First-principles data

Within r²SCAN, tantalum oxide trifluoride (TaOF3) [Cmcm, orthorhombic] is found to have a calculated minimum direct energy gap of 3.80 eV. ZrAsSe [P4/nmm, tetragonal] was studied in r²SCAN+rVV10, where its V/N equals 19.7 Å³/atom. Within VASP (PBEsol with hybrid band edges), GaP, doped with 10^17 cm⁻³ Zn, grown at 900 °C with anion share 0 (remark: in holes, at the solubility limit) is found to have a log10 of the doping limit per cubic centimeter of 18.52. HfO2: polar orthorhombic HfO2 with 1 Si, 1 Y and 1 H added, and 2 Hf removed, structure ca393d was studied in our DFT code (PBEsol), where its E_rel (start = 0) equals -0.43 eV. Ag on Pd(100), at 252 K and 0.01 ML/s was studied in VASP (PBE), where its energy barrier for descending a step equals 0.469 eV, its decimal logarithm of the island density per square centimetre equals 12.64, its proportion of seed left uncovered after 1 monolayers equals 20.8 % and its share of atoms swapped into the seed layer equals 0.0 %. Within r²SCAN, RbBiGaF7 [P-1, triclinic] is found to have a V/N of 15.7 Å³/atom. a KCu4S3(101) slab [P4/mmm, tetragonal] was studied in GGA-PBE, where its workfunction equals 3.90 eV. Within r²SCAN, H|Si1Ge1|H at +0.27% strain with 19.35×10¹² holes per cm² is found to have a ΔEg (Stark) of -46 meV, a Vg of -1.76 V and a CET of 1.77 nm.